DFT results

I4/mcm Hf2Si(101) on P63mc AlN(10-10)
functional: r²SCAN+rVV10
shortest distance across: 2.11 Å
interface dipole: 0.146 eV

anatase TiO2 (I41/amd)
functional: r²SCAN
density: 3.88 g/cm³
energy above competing phases: -151 meV/atom
cohesive energy: 6.78 eV/atom
experiment: density = 3.9 g/cm³ (anatase, theoretical density), cohesive energy = 6.5625 eV per atom (anatase, 0 K)

Fm-3m HfO2(110) with a P2/c ScNbO4(110) overlayer
functional: r²SCAN+rVV10 with HSE06 band edges
valence offset (film less substrate): -0.651 eV
conduction offset (film less substrate): -0.946 eV

Pm-3m ScPt3(100)/Fm-3m SrO(100) stack
functional: r²SCAN+rVV10
remark: this method failed a lab check: work of separation
work of separation: 1.06 J/m²